Simulation summary

Calculations on hafnium-site technetium in monoclinic hafnium oxide (P21/c) (charge +3, atom: Hf with 7 O at 2.03 to 2.32 Å, 4.0 Å from the defect) with r2SCAN yield a ground-state q_Bader(Hf) of 2.66 e and a change in Hf Bader charge relative to the perfect crystal of 0.01 e.